MoO₂F₂_ads + BH₂_ads → MoO₂F_ads + BH₂F_ads over Mo(110) by rev-vdW-DF2 (remark: the saddle is only one stage's, and another may be higher; DFT didn't follow the whole path) => Mo-F distance in the transition state (breaking bond) 2.03 Å, F-B distance in the transition state (forming bond) 1.95 Å, magnitude of the transition state's imaginary frequency (rigid slab) 352 cm-1, net Bader charge on the adsorbate in the transition state -2.45 e, zero-point correction to the forward barrier 0.01 eV
H* + MoF₂* → HF* + MoF* on Si-terminated Mo₃Si(110) by rev-vdW-DF2 (remark: the saddle is only one stage's, and another may be higher; DFT didn't follow the whole path) => Mo-F distance in the transition state (breaking bond) 2.16 Å, F-H distance in the transition state (forming bond) 1.22 Å, magnitude of the transition state's imaginary frequency (rigid slab) 1040 cm-1, net Bader charge on the adsorbate in the transition state -0.09 e, zero-point correction to the forward barrier -0.08 eV
elementary step MoF₅* + * → MoF₄* + F* on tetragonal MoSi₂(112) with Si termination by rev-vdW-DF2 (remark: further bonds break past the saddle) => Mo-F distance in the transition state (breaking bond) 2.96 Å, magnitude of the transition state's imaginary frequency (rigid slab) 45 cm-1, net Bader charge on the adsorbate in the transition state -2.00 e, zero-point correction to the forward barrier -0.01 eV
formation of MoF* and F* from MoF₂* on the Mo/N-terminated β-Mo₂N(001) slab by rev-vdW-DF2 => Mo-F distance in the transition state (breaking bond) 2.72 Å, magnitude of the transition state's imaginary frequency (rigid slab) 33 cm-1, net Bader charge on the adsorbate in the transition state -0.63 e, zero-point correction to the forward barrier -0.03 eV